Simulation summary

AM05 gives InAlScYN4 (Cm, No. 8) (remark: doubtful: it includes the strain energy of another functional's geometry) an energy of mixing from YSc2InN4 and YAl2InN4 in the C2/m structure of 33.64 meV/atom.